Simulation summary

Crystal  Symmetry  Theory  Lowest Γ-point phonon frequency excluding acoustic modes (imaginary reported as negative) [cm⁻¹]
HfP2Sr  R-3m  revPBE  95.56
C3Ta2V  P-3m1  MACE-MPA-0 (machine-learned potential)  72.18